DFT results

We ran r2SCAN on the Pd-Ag compound Pd5Ag4 (I4/mmm) and found that its atomic volume is 15.9 A^3/atom.

When calcium aluminum tin oxide (CaAl2SnO6) (R3) is calculated with r2SCAN, the calculated minimum direct band gap is 3.433 eV.

When Ga4AlPAs4 (R3m) is calculated with PBEsol, the lowest ω_opt(Γ) (< 0 if imaginary) is 45.05 cm^-1.

We ran MS-B86bl on gold germanide (Au7Ge) (Fm-3m) and found that its average DOS within approximately ±0.2 eV of the Fermi level is 0.278 states/eV per atom.